Calculated properties

With CCSD(T)//ωB97X-D3(BJ), we obtain for the gas-phase dissociative electron attachment e⁻ + SiBr(OMe)3 → SiBr(OMe)2⁻ + OCH3 (remark: not checked against measurements) a thermochemical threshold E$_{th}$(0 K) of 3.07 eV. With r2SCAN-D4/SMD//B3LYP-D4, we obtain for oxidation of the Si-H bond of Si(OSiH$_{3}$)$_{2}$(SiH$_{3}$)-H by H$_{2}$O$_{2}$ in aqueous HF-containing solution, Si(OSiH$_{3}$)$_{2}$(SiH$_{3}$)-H modelling native SiOx on Si (3 additional explicit water molecules, 1 M preassociated etchant, stepwise oxidation) (remark: this method missed its lab check) a Gibbs free energy of activation ΔG‡ at 25 °C for the greatest climb from the reactants or any previously reached minimum of 77.2 kJ mol⁻¹ and a base-10 logarithm of the per-bond Eyring rate in s⁻¹ at 25 °C and a pre-associated etchant concentration of 1 mol L⁻¹ of -0.7. With rev-vdW-DF2, we obtain for the reaction SiHCH3* → CH3* + SiH* on Si-terminated HfSi(210) (axes b < c < a) (remark: this method missed its lab check) an activation energy (E$_{a}$) relative to the adsorbed reactant state of 1.09 eV. Calculations on (001)-oriented polar orthorhombic HfO$_{2}$ (space group Pca2_1) between short-circuited (111)-oriented gold electrodes (monodomain ferroelectric 8 cation layers thick, fcc Au strained to be commensurate with it, sharp interfaces, zero of polarization at cubic fluorite) with RPBE on r2SCAN+rVV10 geometries (remark: the same calculation in r2SCAN+rVV10 missed its lab check; an electrode reconstructed; includes any change in the interface's bonding) yield a change in electron Schottky barrier height on polarization reversal (P away from minus toward the electrode) of -0.13 eV.